NH$_{2}$/H-terminated Si(100)-(2×1) (one of each per dimer, all NH$_{2}$ on the same side of the dimer row), gain peak (mostly the antisymmetric C-H stretch of CH3 bonded to Si) in the infrared difference spectrum (after less before, reacting groups only, field normal to the surface, 20 cm-1 line width) of the step N-H* + SiMe3(NMe2) → N-SiMe3* + HNMe2, A$_{cell}$ = 1.2 nm²
functional: r2SCAN+rVV10
remark: not checked against measurements; this method's intensities are noisy on Si and Ge, and weak ones by twofold or more; the product may have lower forms
infrared intensity gained (per cell, as that of one line of the same height): 12 km/mol

α-cristobalite SiO2(101) with 4.9 single silanols per nm², gain peak (mostly the bend of OH bonded to Mo) in the infrared difference spectrum (after less before, reacting groups only, field normal to the surface, 20 cm-1 line width) of the step O-MoCl4* + H2O → O-MoCl3(OH)* + HCl (earlier: MoCl5 binds at O-H and loses Cl as HCl), 1.6 nm² cell
functional: r2SCAN+rVV10
remark: not checked against measurements; the product may have lower forms
infrared intensity gained (per cell, as that of one line of the same height): 30 km/mol